formula, symmetry, case, theory, result
HfNbC2, R-3m, -, DFT-PBEsol, "density of electronic states g(E) within roughly 0.2 eV on either side of the Fermi level 0.314 states/eV per atom; Fermi velocity averaged over the Fermi surface 6.400 10⁵ m/s; ħω_p (directional average) 5.691 eV; ħω_p,ab 5.573 eV; Drude plasma energy ħω_p along the c axis 5.921 eV; direction-averaged ρλ 10.67 10⁻¹⁶ Ω m²"
YTaAl4, F-43m, using the ScTaAl4 cell parameters, optB88-vdW, density of electronic states g(E) within roughly 0.2 eV on either side of the Fermi level 0.304 states/eV per atom